Calculated properties

beta-SnF₂ (space group #19) by HSE06 hybrid DFT => calculated VBM–CBM gap 4.21 eV
La5Y3P8 (space group R-3m) by HSE06 hybrid DFT => calculated VBM–CBM gap 0.00 eV
Ca₂IrPdN (space group #123) by HSE06 hybrid DFT => calculated VBM–CBM gap 0.00 eV
InAlIrO6 (space group P-31c) by HSE06 hybrid DFT => calculated VBM–CBM gap 1.74 eV
NbCoB (space group #62) by r2SCAN meta-GGA => calculated VBM–CBM gap 0.00 eV
Na2BaVSe4 (space group I-42m) by r2SCAN+rVV10 => calculated VBM–CBM gap 0.00 eV
CsCN₇ (space group #19) by r2SCAN meta-GGA => calculated VBM–CBM gap 3.65 eV
Zn₂MnWN₄ (space group #121) by HSE06 hybrid DFT => calculated VBM–CBM gap 2.33 eV